## tetragonal GaIn₉Mg₂ in P4/mmm, no. 123
r2SCAN meta-GGA results
shear modulus: 6.9 GPa
Young's modulus: 19.8 GPa
Poisson ratio: 0.43
density: 6.56 g/cm³
hydrostatic bulk modulus: 44.9 GPa
universal anisotropy index: 0.26

## tetragonal SnNbHf in I4/mmm, no. 139
r2SCAN meta-GGA results
states at the Fermi level: 0.42 per eV per atom

## orthorhombic H₃O₄SF in Pnma, no. 62
r²SCAN+rVV10 results
nearest neighbours (H–O): 0.99 Å
nearest neighbours (S–O): 1.44 Å
nearest neighbours (S–F): 1.58 Å

## tetragonal AlCd₃Sc₄ in P4/mmm, no. 123
r2SCAN meta-GGA results
states at the Fermi level: 0.76 per eV per atom

## ErMo6S8 in R-3
r2SCAN meta-GGA results
wavelength (dip in reflectance): 460 nm
reflectance (dip in reflectance): 39 %

## tetragonal Al₈Mn₄La in I4/mmm, no. 139
r2SCAN meta-GGA results
field gradient Vzz (La): 3.67 ×10²¹ V/m²
field gradient's asymmetry (La): 0.00
quadrupole coupling size (La): 18.3 MHz
highest NQR line (La): 3.92 MHz
field gradient Vzz (Mn): -3.28 ×10²¹ V/m²
field gradient's asymmetry (Mn): 0.63

## triclinic C₁₆H₂₄N₆O₁₀ in P-1, no. 2
r²SCAN+rVV10 results
volume: 8 Å³ per atom

## monoclinic AlIn₂LaS₆ in C2/c, no. 15
r²SCAN+rVV10 results
mean Bader charge (La): 1.99 e
mean Bader charge (In): 1.39 e
mean Bader charge (Al): 2.35 e
mean Bader charge (S): -1.18 e

## orthorhombic Cu₂Hf₃Ge₃ in Cmcm, no. 63
r2SCAN meta-GGA results
states at Fermi level with spin-orbit coupling: 0.44 per eV per atom

## tetragonal PtPdSrSi₂ in I-4m2, no. 119
r2SCAN meta-GGA results
interband ε2 (3 eV): 6.5
interband ε2 (5 eV): 6.0

## hexagonal Sn₂Zn₂ScY in P6₃/mmc, no. 194
r2SCAN meta-GGA results
interband ε2 (0.5 eV): 12
interband ε2 (0.75 eV): 21
interband ε2 (1 eV): 25
interband ε2 (1.25 eV): 25
interband ε2 (1.5 eV): 38
interband ε2 (2 eV): 23

## tetragonal FeMn₂Zr₃ in P4/mmm, no. 123
r2SCAN meta-GGA results
electrons per atom (filled shells, Zr 4d): 3.2
band centre from the Fermi level (filled shells, Zr 4d): -1.95 eV
electrons per atom (filled shells, Mn 3d): 5.6
band centre from the Fermi level (filled shells, Mn 3d): -2.77 eV
electrons per atom (filled shells, Fe 3d): 6.9
band centre from the Fermi level (filled shells, Fe 3d): -1.73 eV

## trigonal AgTlTeBr₆ in P312, no. 149
r²SCAN+rVV10 results
electron mass (in the ab plane): 1.1 m_e
electron mass (along c): 0.66 m_e

## Y3InAl in Cmcm
r2SCAN meta-GGA results
states at the Fermi level: 0.57 per eV per atom

## KAgYBr6 in C2
r²SCAN+rVV10 shifted to the HSE06 gap results
computed onset above band gap: 0.11 eV
onset of direct absorption at 10 per μm: 1.29 eV
direct absorption at 589 nm: 14 per μm
efficiency of an ideal solar cell 0.5 μm thick by direct absorption: 25.6 %

## tetragonal SnCuTl₂S₄ in I-4, no. 82
r²SCAN+rVV10 shifted to the HSE06 gap results
computed onset above band gap: 0.12 eV
onset of direct absorption at 10 per μm: 1.27 eV
direct absorption at 589 nm: 15 per μm
efficiency of an ideal solar cell 0.5 μm thick by direct absorption: 29.0 %

## defect chalcopyrite zinc indium telluride
r²SCAN+rVV10 results
electron mass (in the ab plane): 0.14 m_e
electron mass (along c): 0.20 m_e

## Na2Cd3Br8 in C2/m
r²SCAN+rVV10 results
volume: 29 Å³ per atom

## triclinic V₃S₅ in P-1, no. 2
r2SCAN meta-GGA results
states at the Fermi level per eV per atom of its element (V 3d): 0.69
states at the Fermi level per eV per atom of its element (S 3p): 0.13

## RhGa3 in Cmcm
r2SCAN meta-GGA results
nearest neighbours (Rh–Ga): 2.55 Å
nearest neighbours (Ga–Ga): 2.56 Å

## trigonal CaTiP₂O₈ in P-3m1, no. 164
r2SCAN meta-GGA results
mean Bader basin volume (Ca): 12.5 Å³
mean Bader basin volume (Ti): 6.7 Å³
mean Bader basin volume (P): 2.7 Å³
mean Bader basin volume (O): 15.1 Å³

## Ru3AlSi2 in P4/mmm
r2SCAN meta-GGA results
nearest neighbours (Ru–Si): 2.47 Å
nearest neighbours (Ru–Al): 2.59 Å

## monoclinic HfCu₂Te₂Se in C2/m, no. 12
r2SCAN meta-GGA results
elastic constant (C11): 90.8 GPa
elastic constant (C12): 27.0 GPa
elastic constant (C13): 23.2 GPa
elastic constant (C22): 98.5 GPa
elastic constant (C23): 27.1 GPa
elastic constant (C33): 64.1 GPa

## YTa7O19 in P-6c2
r²SCAN + SOC results
r2SCAN gap with the coupling: 3.62 eV